With optB88-vdW, we obtain for Cs substituting for K (site 3 of 3) in K3NaZn2Sn2 (Pm) (1 in 12) (remark: doubtful: it includes the strain energy of another functional's geometry) a substitution energy of 0.03 eV. With MACE-MPA-0 (machine-learned potential), we obtain for a Ge_N center in rhombohedral Lu₂C₃N₆ (No. 155) (1 in 18) a substitution energy of 3.49 eV. Calculations on As substituting for N (site 3 of 3) in Ga4N3P (Pm) (1 in 12) with GGA-PBEsol yield a substitution energy of 1.25 eV. Calculations on a Te_P center (6-fold site) in triclinic In₂PSb (No. 2) (1 in 9) with AM05 (remark: doubtful: it includes the strain energy of another functional's geometry) yield a substitution energy of -0.37 eV. With SevenNet-0 (machine-learned potential), we obtain for a Zn_Ru center in orthorhombic ruthenium dinitride (No. 58) (1 in 8) a substitution energy of -0.35 eV. Calculations on Sr substituting for La (13-fold site) in Mg3La4Y (P4/mmm) (1 in 16) with SevenNet-0 (machine-learned potential) yield a substitution energy of 0.40 eV. Calculations on Se substituting for O in antiperovskite Ba3SnO (Pm-3m) (1 in 8) with BEEF-vdW yield a substitution energy of 2.99 eV. Calculations on a Si_Ga center in triclinic GaPSe₃Te (No. 1) (1 in 6) with GGA-PBEsol yield a substitution energy of 1.12 eV.